DFT results

At the HSE06 level, GaNi₂Y in R-3m shows a Debye temperature (elastic) of 329.4 K. According to HSE06, Ba3MgAg2 in P4/mmm has a V/N of 37.7 Å³/atom. At the MACE-MPA-0 (machine-learned potential) level, Mo₃Nb₂Ta in Cmmm shows a compression modulus of 261 GPa. According to PBEsol, La₂Se₃S in Imm2 (remark: doubtful) has a CBM effective mass of 0.64 mₑ.